Calculated properties

hydroxylated α-cristobalite SiO2(101) (single silanols, 4.9 OH/nm²), reaction O-Al(NMe2)2* + NH3 → O-Al(NH2)(NMe2)* + HNMe2 (co-reactant's ligand exchange; following O-H* + Al(NMe2)3 → O-Al(NMe2)2* + HNMe2; the grafted Al is bonded to one O and one OH of the surface), 1.63 nm² supercell / r²SCAN+rVV10 (remark: the saddle covers only a later part of the step) / TS bond length of the new Al-N bond 1.88 angstrom / TS bond length of the new H-O bond 1.22 angstrom / TS bond length of the new H-N bond 1.03 angstrom / saddle-point distance R(N···H) of the bond broken in the reaction 1.26 angstrom / saddle-point distance R(O···H) of the bond broken in the reaction 3.88 angstrom / saddle-point distance R(Al···N) of the bond broken in the reaction 1.99 angstrom
Be at an Ir site in a-Ir45Ta55, site-averaged / RPBE on r²SCAN geometries (remark: not checked against measurements; a learned potential made the glass; only 2 sites gave a value) / substitution energy with bulk Be and bulk Ir as reference states 0.71 eV
the reaction cyclo[CCH2CHCHCCH2CHCH]* → cyclo[CCH2CHCHCCHCHCH]* + H* on Rh(100) / rev-vdW-DF2 / d_TS(C-H), breaking bond 1.57 angstrom / TS imaginary mode frequency with a frozen slab (absolute value) 748 cm^-1 / Bader charge on the adsorbate in the transition state (net) -0.46 e / ZPE(TS) − ZPE(reactant state) -0.16 eV
Zn on Ga's site with added H near the interface of Al2O3 on cation-terminated In0.5Ga0.5As(001), 3.4 Å into the In0.5Ga0.5As from interface 1, the upper cation-terminated (001) face of In0.5Ga0.5As against Al2O3 / r²SCAN (remark: one site in one model; not checked against measurements) / H binding energy E_b (free-atom reference, E_F at the In0.5Ga0.5As VBM, positive = bound) 2.22 eV / energy cost of removing the bound H as a free atom with E_F at mid-gap of In0.5Ga0.5As 2.12 eV / energy released on binding a free H atom with the Fermi level at the bottom of the In0.5Ga0.5As conduction band 2.03 eV
diamond-cubic Ge (space group Fd-3m), S on Ge's site next to a vacancy of Ge, at the measured lattice, charge -1, spin 1/2, about Cs symmetry, nucleus: Ge with 4 Ge at 2.45 to 2.46 Å, 4.33 Å from the atom with the most spin, mean of 2 alike / DD-PBE0 on HSE06 geometries (remark: probably depends on the cell's size; sensitive to the k-mesh) / local spin population from Voronoi analysis 0.016 electrons
(100) surface of molybdenum, initially bare, with 2.5 fluorine atoms added per square nanometer, recoil ejection of F from the surface, individual trajectory of fluorine recoiling perpendicularly outward from the very top of the slab, initial kinetic energy 5.9 eV, 2 F–Mo bonds to the surface, 0 K, 0.79 nm² cell / r²SCAN molecular dynamics (remark: the fragment may still share charge with the slab where its flight was stopped) / peak restoring force on F 2.73 eV/Å / upward displacement of the F atom at maximum force 0.54 angstrom / polar emission angle as the F comes clear of the surface 4 degrees / lateral KE of the ejected F as it comes clear 0.01 eV / slab kinetic energy at the moment of F escape 0.04 eV / Δr_max of the slab atoms as the ejected F comes clear 0.07 angstrom
a-In-Ga-O (cation ratio In:Ga = 1:5), O atom (bonded to 3 Ga at 1.83 to 1.87 Å), quenched structure 4, no defects / r²SCAN (remark: such values missed their lab check; a learned potential made the glass) / C_Q(¹⁷O) 5.57 MHz / EFG asymmetry parameter η 0.21
metathesis reaction HfI4 + BCl3 → HfClI3 + BCl2I in the gas phase / ωB97X-D3(BJ) / reaction entropy ΔS_r (298 K, 1 bar) 27.9 J/(mol K) / zero-point energy difference (products minus reactants) -0.8 kJ mol⁻¹
a-In-Zn-O (cation ratio In:Zn = 1:3), O atom (bonded to 2 In and 2 Zn; 2.91 Å from the defect) at an O vacancy holding one H (charge +1; as H on metal; the missing O was bonded to 1 In and 3 Zn; nearest metals Zn at 1.7 Å, Zn at 2.2 Å, In at 2.2 Å, Zn at 2.5 Å and Zn at 3.2 Å) / HSE06 on r²SCAN geometries (remark: such values missed their lab check; a learned potential made the glass) / C_Q(¹⁷O) 2.46 MHz
a-InGaZnO (In:Ga:Zn = 3:2:1), O atom (bonded to 2 In, 1 Ga and 1 Zn; to 3 In and 1 Zn without the defect; 3.40 Å from the defect) at an O vacancy holding two H (charge +2; as one H on metal and a hydroxyl; the missing O was bonded to 3 In and 1 Ga; nearest metals In at 2.1 Å, In at 2.2 Å, Ga at 2.4 Å, In at 2.4 Å and Ga at 3.7 Å) / LAK on r²SCAN geometries (remark: such values missed their lab check; a learned potential made the glass) / C_Q(¹⁷O) 1.74 MHz
ordered Ga0.25Al0.75P (space group P-43m), Cr_{Ga}, atomically ordered alloy / r²SCAN with HSE06 band edges (remark: such peaks were too low in GaN; this method missed its lab check on levels) / luminescence peak if a centre of charge -1 captures a hole radiatively 1.33 eV
fluorinated m-HfO2(-111) at a coverage of 18.3 F atoms nm⁻², F atom (bonded to Hf of the surface) of reacted SF4 (split into F3S (with no bond to the surface) and F (on Hf)), θ = 0.76 nm⁻² / r²SCAN ΔSCF on r²SCAN+rVV10 geometries (remark: its lab check passed, but had no case like this; the surface is metastable, as it has a lower form; other products may be lower) / binding energy E_b of the fluorine 1s level with respect to the vacuum level of the surface without adsorbates (calibrated to one measured line) 691.49 eV
a-Al2O3-coated a-In3GaZn2O8, Al atom (bonded to 3 O at 1.72 to 1.80 Å and 1 Al at 2.75 Å; 1.6 Å from the defect's centre; 0.4 Å into the amorphous Al2O3 from the interface) at an O vacancy (charge 0; 1.2 Å into the amorphous Al2O3 from the interface) in a stack / r²SCAN ΔSCF on HSE06 geometries (remark: atoms' shifts narrowly missed their lab check; one small model of the interface; the frozen core made Al's shifts 12% off in test molecules) / ΔE_B(Al 2p) referenced to the average line position inside the a-Al2O3 layer without the defect -1.16 eV
thermal atomic layer deposition of Ti5Si3 from Ti(CH3)Cl3 followed by Si2H6 on the mixed Si/Ti-terminated Ti5Si3(0001) surface, doses: 10 Pa for 2 s then 100 Pa for 10 s, with 5 s purges / a mean-field microkinetic model on RPBE//rev-vdW-DF2 (worse than guessing on published processes) (remark: this model missed its lab check; growth from the precursor alone may be false; the model has no sink for the precursor's carbon, so any that stays limits growth; saturation is unsure, as dense layers rebuild the surface; no growth of Ti5Si3; that may be false, as this functional puts deposition too far uphill; not yet steady) / net areal density of Si atoms added per cycle at 100 °C 0.30 atoms/nm² / net areal density of Ti atoms added per cycle at 100 °C 0.15 atoms/nm²
amorphous Ga-Zn oxide (Ga:Zn = 2:1), Zn atom (bonded to 4 O at 1.94 to 2.05 Å), defect-free, quenched sample 5 / HSE06 on r²SCAN geometries (remark: such values missed their lab check; a learned potential made the glass) / ⁶⁷Zn quadrupolar coupling constant C_Q -21.7 MHz
AlN(0001) surface with three F atoms per four surface Al atoms, C atom (bonded to 3 H and Si, and to Al of the surface; one of 2 alike) of intact adsorbed SiMe3Cl, θ = 1.00 nm⁻² / HSE06 ΔSCF on r²SCAN+rVV10 geometries (remark: not checked against measurements; the slab has an unscreened polarization field; at best metastable, as a reacted form is lower; a bond of the surface opens) / ΔE_B(C 1s) relative to C bound to one Si and 3 H in gaseous (CH3)3SiCl 0.69 eV